Simulation summary

## Ti5TaFe6 (Cmmm)
r2SCAN meta-GGA results
site moments (Ta): -0.31 μB

## Fe2Pt8Ru (C2/m)
r2SCAN meta-GGA results
site moments (Fe): 3.47 μB
site moments (Ru): 1.82 μB

## BCo3 (I-4)
r2SCAN meta-GGA results
site moments (B): -0.10 μB

## Cl5CuK3 (Ibam)
r2SCAN+rVV10 results
site moments (Cu): 0.59 μB